First-principles data

Formula; Case; Theory; Remark; Result
bare Cu(111); "reaction [C4H10N]* + Hf(NMe2)4 → NMe2* + [C4H10N]Hf(NMe2)3 (Hf(NMe2)4 = tetrakis(dimethylamido)hafnium) at a full inhibitor layer of butylamine (bound by BuNH2 → C4H10N* + ½ H2; 6.1 per nm²), less one molecule per cell,, 1.48 nm² cell, gas at 10 Pa"; transition-state theory on rev-vdW-DF2//r2SCAN+rVV10; "not checked against measurements; a higher saddle may lie on the way; an inhibitor lifts off the surface, over an unknown barrier; from a constrained structure, not a true saddle; includes a rearrangement of the surface; the top may be a constrained point on the way into the layer; with estimated vibrations"; "log10 of the net rate per site in s⁻¹ at 150 °C, ignoring competing reactions -21.6; log10 of the net rate per site in s⁻¹ at 250 °C, ignoring competing reactions -18.5; log10 of the net rate per site in s⁻¹ at 350 °C, ignoring competing reactions -16.4"
clean Ru(0001); "reaction Ru(dmpd)2 → C14H21Ru* + H* (by C-H scission; Ru(dmpd)2 = bis(2,4-dimethylpentadienyl)ruthenium) at a full inhibitor layer of butanethiol (bound by BuSH → C4H9S* + ½ H2; 5.7 per nm²), less one molecule per cell,, 1.57 nm² periodic slab, gas held at 10 Pa"; transition-state theory on r2SCAN+rVV10; "not checked against measurements; a product has no bond to the surface, and might desorb; an unconfirmed saddle; with estimated vibrations"; "log10 of the net rate per site in s⁻¹ at 150 °C, ignoring competing reactions -30.0; log10 of the net rate per site in s⁻¹ at 250 °C, ignoring competing reactions -24.8; log10 of the net rate per site in s⁻¹ at 350 °C, ignoring competing reactions -21.2"
Si(100)-(2×1), with one H on each dimer atom; reaction Si-H* + SiCl4 → Si-SiCl3* + HCl, 1.18 nm² cell, gas at 10 Pa; transition-state theory on optB88-vdW//r2SCAN+rVV10; "r2SCAN+rVV10 missed its lab check on sticking probabilities; an upper limit; other bonds change too; with estimated vibrations"; "log10 of the net rate per site in s⁻¹ at 150 °C, ignoring competing reactions -17.3; log10 of the net rate per site in s⁻¹ at 250 °C, ignoring competing reactions -13.9; log10 of the net rate per site in s⁻¹ at 350 °C, ignoring competing reactions -11.6; log10 of the net rate per site in s⁻¹ at 450 °C, ignoring competing reactions -9.9"
a-Al2O3 (7.2 OH/nm²); "reaction O-H* + Mo(MeCp)(CO)2(NO) → O-Mo(CO)2(NO)* + MeCpH (Mo(MeCp)(CO)2(NO) = dicarbonyl(methylcyclopentadienyl)(nitrosyl)molybdenum) at a full inhibitor layer of acetylacetone (enol) (bound by Hacac + OH* → C5H7O2* + H2O; 3.6 per nm²), less one molecule per cell,, 1.11 nm² periodic slab, gas held at 10 Pa"; transition-state theory on HSE06-D3(BJ)//r2SCAN+rVV10; "not checked against measurements; one patch of a glass that a learned potential made; the slab has a lower form; with estimated vibrations"; "log10 of the net rate per site in s⁻¹ at 150 °C, ignoring competing reactions -18.7; log10 of the net rate per site in s⁻¹ at 250 °C, ignoring competing reactions -15.5; log10 of the net rate per site in s⁻¹ at 350 °C, ignoring competing reactions -13.4"